Computed values

N12 run on Hf2ZrSnS8 [P1], P1 ordered phase (remark: doubtful: it includes the strain energy of another functional's geometry) finished: energy difference ΔE with respect to the C2/m ordered configuration = 1.066 meV per atom
HSE run on Sc2GeSe4 [P1], P1 atomic arrangement with 50% mixed pairs finished: energy difference ΔE with respect to the C2/m ordered configuration = 1.118 meV per atom
BEEF-vdW run on Hf3PtSe8 [P1], P1 ordered phase (remark: doubtful: it includes the strain energy of another functional's geometry) finished: energy difference ΔE with respect to the C2/m ordered configuration = 22.23 meV per atom
r²SCAN run on MnFeCo3Ni3 [Cccm] (remark: doubtful: it includes the strain energy of another functional's geometry) finished: energy difference ΔE with respect to the C2/m ordered configuration = 0.279 meV per atom
rev-vdW-DF2 run on RuTeCl [P1] (remark: doubtful: two programs disagree under rev-vdW-DF2) finished: energy difference ΔE with respect to the C2/m ordered configuration = 11.67 meV per atom
SG4 run on HfSnSe4 [P-1], P-1 order with 50% unlike pairs (remark: doubtful: it includes the strain energy of another functional's geometry) finished: energy difference ΔE with respect to the C2/m ordered configuration = -16.92 meV per atom
HSE run on PbSnTe2 [P2/m] (remark: doubtful: it includes the strain energy of another functional's geometry) finished: energy difference ΔE with respect to the C2/m ordered configuration = 3.478 meV per atom
HSE run on SrCaSe4 [Imma] (remark: doubtful: it includes the strain energy of another functional's geometry) finished: energy difference ΔE with respect to the C2/m ordered configuration = -1.756 meV per atom
HISS run on La4Y2Ge3Se3 [Cm] (remark: doubtful: it includes the strain energy of another functional's geometry) finished: energy difference ΔE with respect to the C2/m ordered configuration = -4.259 meV per atom
HSE run on BaY2Se3 [P-3m1], P-3m1 order (remark: doubtful: it includes the strain energy of another functional's geometry) finished: energy difference ΔE with respect to the C2/m ordered configuration = 18.94 meV per atom
PET-OMat-S+D3(BJ) (machine-learned potential) run on SnTeS4 [P-1], P-1 atomic arrangement with 58% mixed pairs finished: energy difference ΔE with respect to the C2/m ordered configuration = -3.057 meV per atom
HSEsol run on Cd5S2Se2Te [P1] (remark: doubtful: it includes the strain energy of another functional's geometry) finished: energy difference ΔE with respect to the C2/m ordered configuration = -3.472 meV per atom
r²SCAN run on Rb2BaZn2S4 [P-1], P-1 atomic arrangement with 50% mixed pairs finished: energy difference ΔE with respect to the C2/m ordered configuration = 22.24 meV per atom
HSE run on Sc2IrNi2Pt [P1] (remark: doubtful: it includes the strain energy of another functional's geometry) finished: energy difference ΔE with respect to the C2/m ordered configuration = 23.59 meV per atom
PET-MAD-S 1.6 (machine-learned potential) run on WAlO4 [P21/c] finished: energy difference ΔE with respect to the C2/m ordered configuration = 138.1 meV per atom
WC run on Y2SnTe4 [P-1], P-1 order (remark: doubtful: it includes the strain energy of another functional's geometry) finished: energy difference ΔE with respect to the C2/m ordered configuration = 1.059 meV per atom